Formula & Space group & Case & Theory & Remark & Result \\
\hline
hydroxylated (0001) surface of α-Al$_2$O$_3$ at a bridging OH coverage of 15.3 nm⁻² & - & loss peak (mostly the O-H stretch of weakly hydrogen-bonded OH bonded to two Al) in the infrared difference spectrum (after less before, reacting groups only, field normal to the surface, 20 cm-1 line width) of the step O-MoCl4* + H2O → O-MoCl3(OH)* + HCl (earlier: MoCl5 binds at O-H and loses Cl as HCl), 1.4 nm² per periodic cell & r2SCAN+rVV10 & not checked against measurements; the product may have lower forms & I$_{IR}$ lost per cell (one line of equal height) 120 km/mol \\
the gas-phase addition MoO2Cl2 + SiH3N(CH3)2 → MoO(N(CH3)2)(SiH3O)Cl2 & - & - & PW6B95-D3(BJ)//ωB97X-D3(BJ) & not checked against measurements & enthalpy of reaction at 298 K -81.2 kJ mol⁻¹ \\
zincite (zinc monoxide) & - & Cu substitutional on Zn complexed with a Si substitutional on Zn, charge +2, spin 1/2, about C1 symmetry, nucleus: O with 1 Cu at 1.89 Å and 3 Zn at 1.95 to 2.03 Å, 1.89 Å from the atom with the most spin & r2SCAN on HSE06 geometries & - & electric quadrupole interaction constant eQV_zz/h of O-17 -1.25 MHz; Voronoi spin population of the atom 0.080 electrons \\
OH/NH-terminated β-Si$_3$N$_4$(0001) with 6.0 OH nm⁻² and 6.0 NH nm⁻² & - & N atom (in C12H33HfN4; bonded to 2 C and Hf; one of 3 alike) of reacted Hf(NEtMe)4 (turned into C12H33HfN4 (with H from the slab, on O)), coverage 0.67 × 10¹⁴ cm⁻² & r2SCAN ΔSCF on r2SCAN+rVV10 geometries & its lab check passed, but had no case like this; the surface is metastable, as it has a lower form; other products may be lower & BE(N 1s) relative to E$_{vac}$ of the surface prior to adsorption (single-line experimental calibration) 403.12 eV; N 1s chemical shift referenced to the substrate's own N 1s line 0.30 eV; initial-state contribution to the substrate-referenced nitrogen 1s binding-energy shift 0.10 eV; relaxation contribution to the N 1s chemical shift with respect to the substrate peak 0.20 eV \\
a single Cu adatom on monolayer h-BN under 1.5% of biaxial tension & - & - & transition-state theory on r2SCAN+rVV10 & this method missed its lab check on barriers & hopping rate per path in the easiest direction at 25 °C 5.6e+09 s⁻¹; hopping rate per path in the easiest direction at 100 °C 1.8e+10 s⁻¹; hopping rate per path in the easiest direction at 250 °C 6.7e+10 s⁻¹ \\
initially clean Mo(211) after adsorption of 2.1 N atoms per nm² & - & 0.97 nm² slab cell & r2SCAN+rVV10 & from a provisional projection; its electronic state is in doubt; r2SCAN+rVV10's magnetism here may be an artefact & mean ICOHP of the intact Mo–Mo back bonds before modification, for surface Mo bonded to 1 N of the added atoms -2.28 eV; final-state average ICOHP of the unbroken back bonds to Mo of surface Mo atoms having 1 added N neighbours -1.97 eV \\
beta-Ga$_2$O$_3$ (010) (clean surface) & - & C atom (in C2H5; bonded to 3 H and C) of reacted ZnEt2 (split into C2H5Zn (on Ga and O) and C2H5 (on Ga)), coverage 0.73 × 10¹⁴ cm⁻² & PBEsol ΔSCF on r2SCAN+rVV10 geometries & its lab check passed, but had no case like this; the surface is metastable, as it has a lower form; other products may be lower & BE(C 1s) relative to E$_{vac}$ of the surface prior to adsorption (single-line experimental calibration) 290.55 eV \\
Al4Sb3As & P-43m & interstitial Zn, an ordered alloy, in the growth that favours it most, with chemical potentials relative to the elements of 0 eV for Zn & r2SCAN+rVV10 with HSE06 band edges & a lower state may be missing; not checked against measurements & formation energy in the +2 charge state with the Fermi level at the valence band maximum 0.54 eV; formation energy in the +1 charge state with the Fermi level at the valence band maximum 0.78 eV; formation energy in the 0 charge state with the Fermi level at the valence band maximum 1.54 eV; defect formation energy at mid-gap 1.49 eV \\
oxygen interstitial (O_i) in a-InGaZnO$_4$ quenched at a rate of 270 K/ps & - & at a site where it rests at charge 0 as a peroxide ion, with O bonded to Ga at 1.84 Å, Zn at 2.01 Å, and O bonded to In at 2.13 Å & DD-PBE0 & a learned potential made the glass; not checked against measurements, and a related check on crystals missed; a single hole may be bound too weakly; one site in one model; a lower form of another sort isn't counted & (1-/2-) defect level below the bottom of the conduction band 1.95 eV; (1-/2-) defect level above the top of the valence band 1.34 eV \\
clean Ni(111) & - & C atom (in C2H6N; bonded to 3 H and N; one of 2 alike) of the adsorbed product of the step Ti(NMe2)4 → Ti(NMe2)3* + NMe2*, coverage 1.20 × 10¹⁴ cm⁻² & PBEsol ΔSCF on r2SCAN+rVV10 geometries & not checked against measurements; the product may have lower forms & core-level C 1s binding-energy shift (relative to C bonded to 3 H and N in gaseous Ti(NMe2)4, a mean over 8 such atoms, after adding the adsorbate-free surface's work function) -0.51 eV \\
hydroxylated anatase TiO$_2$(001), OH_t density = 4.7 nm⁻² (t = terminal) & - & reaction O-H* + Ti(C5Me5)(OMe)3 → O-Ti(OMe)3* + C5Me5H (first ligand exchange), in-plane supercell area 1.28 nm² & rev-vdW-DF2//r2SCAN+rVV10 & not checked against measurements & adsorption energy before reaction (negative if bound) -1.21 eV; ΔE$_{rxn}$ from the separated reactants to the separated products -0.57 eV; best-site reaction energy including product desorption, from separated reactants to separated products (best of the sites found) -1.12 eV; reaction energy ΔE, separated reactants → adsorbed products (before desorption) -0.38 eV; desorption energy of the gaseous product -0.19 eV \\
a-In-Zn-O (cation ratio In:Zn = 1:5) & - & O atom (bonded to 1 In and 3 Zn; 2.86 Å from the defect) at interstitial H (charge -1; as a hydroxyl; nearest metals Zn at 2.3 Å, Zn at 2.3 Å, Zn at 2.5 Å, Zn at 2.5 Å and In at 2.6 Å) & LAK on r2SCAN geometries & such values missed their lab check; a learned potential made the glass; it may ionize in a larger cell; metals trap two of the electrons, and in HSE06 such forms are almost never as stable as charge +1 & ¹⁷O quadrupolar coupling constant C_Q 2.52 MHz \\
MgO & Fm-3m & Li on Mg's site next to N on O's site, charge 0, spin 1, about C2v symmetry, nucleus: O with 6 Mg at 2.09 to 2.13 Å, 2.96 Å from the atom with the most spin, mean of 4 alike & HSE06 & - & isotropic part of the ¹⁷O hyperfine tensor -2.32 MHz; anisotropic ¹⁷O hyperfine coupling constant b (A∥ = a + 2b) -2.82 MHz; Voronoi spin population of the atom 0.028 electrons; N$_s$↑ − N$_s$↓ in the atom's PAW sphere 0.001 electrons; PAW-sphere p spin population of the atom 0.025 electrons \\
Si$_2$Cl$_6$* on TaSi$_2$(10-12) (Si-terminated) with 7.9 Cl per nm² pre-adsorbed & - & slab cell with a surface area of 1.53 nm² & rev-vdW-DF2 & this method missed its lab check on clean surfaces; the surface itself rearranges; the layer rearranges into a lower form than its reference; an adsorbed state may be short-lived; may include a further rebuilding of the surface & ΔE$_{ads}$ (negative for stable adsorption) -0.41 eV; shift in adsorption energy vs. the clean surface (positive if weaker) 0.12 eV \\
transition state 2 of the Si(GeH$_3$)(OH)$_2$-GeH$_3$ + OH⁻ reaction in aqueous solution (Si–Ge scission, cluster model of SiGe) & - & 6 further explicit waters, etchant at 1 mol/L, associative path; at this point: Si-Ge breaks & B3LYP-D4/C-PCM & - & Si-Ge bond distance (bond to the leaving group) 2.851 Å; imaginary-mode frequency ν$_i$ (magnitude) 56 1/cm \\
protonolysis reaction In(CH3)3 + (CH3)2NNH2 → In(CH3N(CH3)NH)(CH3)2 + CH4 in the gas phase & - & - & transition-state theory with Eckart tunneling on CCSD(T)//ωB97X-D3(BJ) & the same calculation in ωB97M-V missed its lab check on rates; its basis overbinds saddles with such heavy atoms, so the barrier is probably too low & log10 of the high-pressure-limit rate constant (cm³ molecule⁻¹ s⁻¹) at 100 °C -22.6; log10 of the high-pressure-limit rate constant (cm³ molecule⁻¹ s⁻¹) at 200 °C -21.3; log10 of the high-pressure-limit rate constant (cm³ molecule⁻¹ s⁻¹) at 300 °C -20.3; log10 of the high-pressure-limit rate constant (cm³ molecule⁻¹ s⁻¹) at 400 °C -19.6 \\